{"formula": "GdFeO3-type O3TiY", "xc": "SCAN", "C33 [GPa]": 293, "C44 [GPa]": 78.3, "C66 [GPa]": 100}
{"formula": "B2 YIr", "sg": "Pm-3m", "case": "on the r2SCAN structure", "xc": "RPA", "cohesive energy E_coh [eV per atom]": 6.60}